Compound & System & Functional & Remark & Dopant-induced linear strain normalized to dopant density [Å³] & Calculated strain-induced band-gap shift (dopant lattice strain only) [eV] \\
\hline
R3m γ-InSe with 6.25% P_Se (P concentration 1.1×10²¹ cm⁻³) & bulk layered crystal, periodic array of neutral dopants, site beside 3 In (in its layer's lower half, along z), at the undoped r2SCAN+rVV10 lattice, site symmetry 3m & r²SCAN+rVV10 & not checked against measurements; another form is close in energy, and other methods may prefer it & -3.56 & -0.194 \\